[HSE06+SOC] BaTiGe₂O₇ (#5), electron carriers (remark: The electrons are so heavy that they may hop rather than move in bands, which the calculation assumes): Seebeck coefficient at room temperature and a carrier concentration of 1e+18 cm⁻³ = -760 μV/K, Seebeck coefficient at room temperature and a carrier concentration of 1e+19 cm⁻³ = -561 μV/K, Seebeck coefficient at room temperature and a carrier concentration of 1e+20 cm⁻³ = -363 μV/K, Seebeck coefficient at room temperature and a carrier concentration of 1e+21 cm⁻³ = -168 μV/K
[r2SCAN+SOC] CuMgVO4 (Cmcm), electrons (remark: The undoped crystal's own electrons and holes change the coefficient by 10 μV/K or more up to 10¹⁸ per cm³ at 900 K, and the second set's often at heavier doping and lower temperature too. Those values hang on the gap, and on giving electrons and holes the same relaxation time. r2SCAN usually makes a gap too narrow. HSE06 gives these bands a gap of 2.62 eV; The electrons are so heavy that they may hop rather than move in bands, which the calculation assumes): Seebeck coefficient at room temperature and a carrier concentration of 1e+18 cm⁻³ = -744 μV/K, Seebeck coefficient at room temperature and a carrier concentration of 1e+19 cm⁻³ = -546 μV/K, Seebeck coefficient at room temperature and a carrier concentration of 1e+20 cm⁻³ = -350 μV/K, Seebeck coefficient at room temperature and a carrier concentration of 1e+21 cm⁻³ = -166 μV/K